Q: What does PBEsol+DMFT give for Ba₂PdCuP₂ in Amm2, no. 38?
A: The long-time d-shell moment in the paramagnet (maximum over sites) is 0.025 Bohr magnetons, the maximum equal-time d-shell moment is 0.650 Bohr magnetons and the quasi-particle mass in units of the bare band mass is 1.010.

Task: estimate the PBEsol+DMFT result for Ti₂ReB₂ in P4/mbm, no. 127.
Answer: long-time d-shell moment in the paramagnet (maximum over sites) 0.064 Bohr magnetons, maximum equal-time d-shell moment 1.545 Bohr magnetons and quasi-particle mass in units of the bare band mass 1.053

Q: What does PBEsol+DMFT give for Rh₂NiIn₄ in I4/mmm, no. 139?
A: The long-time d-shell moment in the paramagnet (maximum over sites) is 0.057 Bohr magnetons, the maximum equal-time d-shell moment is 1.124 Bohr magnetons and the quasi-particle mass in units of the bare band mass is 1.139.

Q: What does PBEsol+DMFT give for ordered VW₀.₅Mo₀.₅ in Fm-3m, no. 225?
A: The long-time d-shell moment in the paramagnet (maximum over sites) is 0.081 Bohr magnetons, the maximum equal-time d-shell moment is 1.794 Bohr magnetons and the quasi-particle mass in units of the bare band mass is 1.132.

Task: estimate the PBEsol+DMFT result for CoPt₃ in C2/m, no. 12 (+1.2% equibiaxial strain in (001)).
Answer: long-time d-shell moment in the paramagnet (maximum over sites) 1.740 Bohr magnetons, maximum equal-time d-shell moment 1.961 Bohr magnetons and quasi-particle mass in units of the bare band mass 3.392

Q: What does PBEsol+DMFT give for LaCoNiP₂ in I-4m2, no. 119?
A: The long-time d-shell moment in the paramagnet (maximum over sites) is 0.434 Bohr magnetons, the maximum equal-time d-shell moment is 1.438 Bohr magnetons and the quasi-particle mass in units of the bare band mass is 1.419.

Task: estimate the PBEsol+DMFT result for ScTiN in P3m1, no. 156 (at the lattice parameters of ScZrN).
Answer: long-time d-shell moment in the paramagnet (maximum over sites) 0.146 Bohr magnetons, maximum equal-time d-shell moment 1.515 Bohr magnetons and quasi-particle mass in units of the bare band mass 1.123

Task: estimate the PBEsol+DMFT result for Mo₂Si in I4/mcm, no. 140.
Answer: long-time d-shell moment in the paramagnet (maximum over sites) 0.083 Bohr magnetons, maximum equal-time d-shell moment 1.764 Bohr magnetons and quasi-particle mass in units of the bare band mass 1.118

Task: estimate the PBEsol+DMFT result for Cd₂MnS₃ in P6₃mc, no. 186 (+2% equibiaxial strain in (11-20)) (remark: not the ground state).
Answer: long-time d-shell moment in the paramagnet (maximum over sites) 4.825 Bohr magnetons and maximum equal-time d-shell moment 4.843 Bohr magnetons

Q: What does PBEsol+DMFT give for TiOsIn₂ in F-43m, no. 216?
A: The long-time d-shell moment in the paramagnet (maximum over sites) is 0.035 Bohr magnetons, the maximum equal-time d-shell moment is 1.605 Bohr magnetons and the quasi-particle mass in units of the bare band mass is 1.078.

Q: What does PBEsol+DMFT give for ordered Hf₀.₅Zr₀.₅NbSi in I4mm, no. 107?
A: The long-time d-shell moment in the paramagnet (maximum over sites) is 0.059 Bohr magnetons, the maximum equal-time d-shell moment is 1.710 Bohr magnetons and the quasi-particle mass in units of the bare band mass is 1.049.

Task: estimate the PBEsol+DMFT result for Cd₂Gd₂NiPtGe₄ in C222, no. 21.
Answer: long-time d-shell moment in the paramagnet (maximum over sites) 0.038 Bohr magnetons, maximum equal-time d-shell moment 0.951 Bohr magnetons and quasi-particle mass in units of the bare band mass 1.067

Q: What does PBEsol+DMFT give for ordered RuAl₀.₅Ga₀.₅ in P4/mmm, no. 123?
A: The long-time d-shell moment in the paramagnet (maximum over sites) is 0.152 Bohr magnetons, the maximum equal-time d-shell moment is 1.435 Bohr magnetons and the quasi-particle mass in units of the bare band mass is 1.221.

Task: estimate the PBEsol+DMFT result for Mn₂Al₂Ge in P-3m1, no. 164.
Answer: long-time d-shell moment in the paramagnet (maximum over sites) 1.879 Bohr magnetons, maximum equal-time d-shell moment 2.589 Bohr magnetons and quasi-particle mass in units of the bare band mass 4.038

Q: What does PBEsol+DMFT give for Ca2Ni3As in R-3m?
A: The long-time d-shell moment in the paramagnet (maximum over sites) is 0.061 Bohr magnetons, the maximum equal-time d-shell moment is 0.937 Bohr magnetons and the quasi-particle mass in units of the bare band mass is 1.255.

Q: What does PBEsol+DMFT give for MgVO₃ in Cmcm, no. 63 ([001] axis strained by -3%, remaining dimensions unchanged)?
A: The long-time d-shell moment in the paramagnet (maximum over sites) is 1.007 Bohr magnetons and the maximum equal-time d-shell moment is 1.584 Bohr magnetons.

Task: estimate the PBEsol+DMFT result for Nb₃WO₆ in R3, no. 146.
Answer: long-time d-shell moment in the paramagnet (maximum over sites) 0.283 Bohr magnetons, maximum equal-time d-shell moment 1.574 Bohr magnetons and quasi-particle mass in units of the bare band mass 1.199

Q: What does PBEsol+DMFT give for hexagonal Fe₃Sn (+1% [1-100] uniaxial strain)?
A: The long-time d-shell moment in the paramagnet (maximum over sites) is 1.912 Bohr magnetons, the maximum equal-time d-shell moment is 2.396 Bohr magnetons and the quasi-particle mass in units of the bare band mass is 5.140.

Task: estimate the PBEsol+DMFT result for VCrB₂ in Amm2, no. 38 (at a pressure of 10 GPa).
Answer: long-time d-shell moment in the paramagnet (maximum over sites) 0.152 Bohr magnetons, maximum equal-time d-shell moment 1.839 Bohr magnetons and quasi-particle mass in units of the bare band mass 1.188

Task: estimate the PBEsol+DMFT result for SrNiGeN in P4/nmm, no. 129.
Answer: long-time d-shell moment in the paramagnet (maximum over sites) 0.000 Bohr magnetons, maximum equal-time d-shell moment 0.681 Bohr magnetons and quasi-particle mass in units of the bare band mass 1.017

Task: estimate the PBEsol+DMFT result for RuRh in Pmmn, no. 59 (at the lattice parameters of RuPt).
Answer: long-time d-shell moment in the paramagnet (maximum over sites) 0.146 Bohr magnetons, maximum equal-time d-shell moment 1.628 Bohr magnetons and quasi-particle mass in units of the bare band mass 1.231

Task: estimate the PBEsol+DMFT result for Co9Cu2Pd in Immm.
Answer: long-time d-shell moment in the paramagnet (maximum over sites) 1.269 Bohr magnetons, maximum equal-time d-shell moment 1.752 Bohr magnetons and quasi-particle mass in units of the bare band mass 3.507

Task: estimate the PBEsol+DMFT result for NbRuRhCu in Pmmm (on the lattice of NbRuNiCu).
Answer: long-time d-shell moment in the paramagnet (maximum over sites) 0.165 Bohr magnetons, maximum equal-time d-shell moment 1.700 Bohr magnetons and quasi-particle mass in units of the bare band mass 1.166

Task: estimate the PBEsol+DMFT result for ScHfMo₄ in F-43m, no. 216.
Answer: long-time d-shell moment in the paramagnet (maximum over sites) 0.079 Bohr magnetons, maximum equal-time d-shell moment 1.773 Bohr magnetons and quasi-particle mass in units of the bare band mass 1.066